Calculated properties

According to r2SCAN+rVV10, a gain peak (mostly the O-H stretch of hydrogen-bonded OH bonded to Si; the higher in wavenumber of 2 such) in the infrared difference spectrum (after less before, reacting groups only, field normal to the surface, 20 cm-1 line width) of the step O-HfCl3* + HCOOH → O-HfCl2(O2CH)* + HCl (earlier: HfCl4 binds at O-H and loses Cl as HCl) on (101)-oriented alpha-cristobalite SiO2 with 4.9 Q3 Si-OH surface sites per nm² (1.6 nm² cell) (remark: such values missed their lab check in r2SCAN+rVV10; the product may have lower forms) has a harmonic vibrational frequency of 3693 cm-1.